formula  symmetry  method  result
Pd5Pt4Zn  Pmmm, No. 47  r²SCAN  mean Bader basin volume (Pd) 14.4 Å³; mean Bader basin volume (Pt) 16.4 Å³; mean Bader basin volume (Zn) 11.2 Å³
AlW3O8  P-1, No. 2  r²SCAN+U  mean Bader basin volume (Al) 3.2 Å³; mean Bader basin volume (W) 10.4 Å³; mean Bader basin volume (O) 11.7 Å³
Lu2(CN2)3  R32, No. 155  r²SCAN  mean Bader basin volume (Lu) 13.4 Å³; mean Bader basin volume (C) 6.6 Å³; mean Bader basin volume (N) 18.4 Å³
Sc6AgC4  Cmcm  r²SCAN  mean Bader basin volume (Sc) 10.8 Å³; mean Bader basin volume (Ag) 30.3 Å³; mean Bader basin volume (C) 18.8 Å³
HoPdAs  Pnma, No. 62  r²SCAN  mean Bader basin volume (Ho) 15.6 Å³; mean Bader basin volume (Pd) 19.3 Å³; mean Bader basin volume (As) 21.8 Å³
BaCaHgBi2  Cmc21, No. 36  r²SCAN+rVV10  mean Bader basin volume (Ba) 31.0 Å³; mean Bader basin volume (Ca) 15.5 Å³; mean Bader basin volume (Hg) 31.1 Å³; mean Bader basin volume (Bi) 46.6 Å³
Sr2Ag4GaAl3  P-4m2, No. 115  r²SCAN  mean Bader basin volume (Sr) 19.6 Å³; mean Bader basin volume (Ag) 28.4 Å³; mean Bader basin volume (Ga) 20.9 Å³; mean Bader basin volume (Al) 15.5 Å³
RbInI4  R3c, No. 161  r²SCAN+rVV10  mean Bader basin volume (Rb) 30.4 Å³; mean Bader basin volume (In) 21.2 Å³; mean Bader basin volume (I) 53.8 Å³
SrCu2Se2  I4/mmm, No. 139  r²SCAN  mean Bader basin volume (Sr) 19.2 Å³; mean Bader basin volume (Cu) 13.4 Å³; mean Bader basin volume (Se) 27.2 Å³
NbPCl10  P-1, No. 2  r²SCAN+rVV10  mean Bader basin volume (Nb) 10.7 Å³; mean Bader basin volume (P) 5.8 Å³; mean Bader basin volume (Cl) 29.2 Å³
SrNiPd2Ga4  R-3m, No. 166  r²SCAN  mean Bader basin volume (Sr) 20.5 Å³; mean Bader basin volume (Ni) 12.6 Å³; mean Bader basin volume (Pd) 21.0 Å³; mean Bader basin volume (Ga) 17.1 Å³
Sc11Rh4Ga9  Cmmm, No. 65  r²SCAN  mean Bader basin volume (Sc) 11.7 Å³; mean Bader basin volume (Rh) 22.7 Å³; mean Bader basin volume (Ga) 24.2 Å³
AuSnIrSe3  Cmcm, No. 63  r²SCAN  mean Bader basin volume (Au) 28.5 Å³; mean Bader basin volume (Sn) 20.6 Å³; mean Bader basin volume (Ir) 17.9 Å³; mean Bader basin volume (Se) 24.1 Å³
Sr5V3O12Br  P63/m  r²SCAN  mean Bader basin volume (Sr) 17.2 Å³; mean Bader basin volume (V) 7.5 Å³; mean Bader basin volume (O) 16.3 Å³; mean Bader basin volume (Br) 33.1 Å³
KUNb6Cl18  R3, No. 146  r²SCAN+U  mean Bader basin volume (K) 23.8 Å³; mean Bader basin volume (U) 21.9 Å³; mean Bader basin volume (Nb) 13.8 Å³; mean Bader basin volume (Cl) 28.6 Å³
LaYPtGa  Amm2  r²SCAN  mean Bader basin volume (La) 23.9 Å³; mean Bader basin volume (Y) 17.7 Å³; mean Bader basin volume (Pt) 32.2 Å³; mean Bader basin volume (Ga) 25.8 Å³
ScIr2Si2  I4/mmm, No. 139  r²SCAN  mean Bader basin volume (Sc) 11.2 Å³; mean Bader basin volume (Ir) 21.9 Å³; mean Bader basin volume (Si) 11.5 Å³
Au5In2Ge  P1, No. 1  r²SCAN  mean Bader basin volume (Au) 21.0 Å³; mean Bader basin volume (In) 18.1 Å³; mean Bader basin volume (Ge) 16.7 Å³
RbTlPaBr6  P-31c, No. 163  r²SCAN+rVV10  mean Bader basin volume (Rb) 29.6 Å³; mean Bader basin volume (Tl) 34.0 Å³; mean Bader basin volume (Pa) 20.8 Å³; mean Bader basin volume (Br) 42.4 Å³
Mg2Pt3Cu  Cmmm, No. 65  r²SCAN  mean Bader basin volume (Mg) 5.0 Å³; mean Bader basin volume (Pt) 22.2 Å³; mean Bader basin volume (Cu) 11.7 Å³
LiTlZrSe3  P21/m  r²SCAN+rVV10  mean Bader basin volume (Li) 3.4 Å³; mean Bader basin volume (Tl) 30.4 Å³; mean Bader basin volume (Zr) 13.6 Å³; mean Bader basin volume (Se) 34.3 Å³
V2Mn3Ru3  R3m  r²SCAN  mean Bader basin volume (V) 9.8 Å³; mean Bader basin volume (Mn) 11.5 Å³; mean Bader basin volume (Ru) 17.9 Å³
Y3SbS2  P-3m1  r²SCAN  mean Bader basin volume (Y) 16.0 Å³; mean Bader basin volume (Sb) 38.5 Å³; mean Bader basin volume (S) 28.3 Å³
CrIr4CuGa2  P4/mmm  r²SCAN  mean Bader basin volume (Cr) 8.8 Å³; mean Bader basin volume (Ir) 17.5 Å³; mean Bader basin volume (Cu) 9.7 Å³; mean Bader basin volume (Ga) 9.7 Å³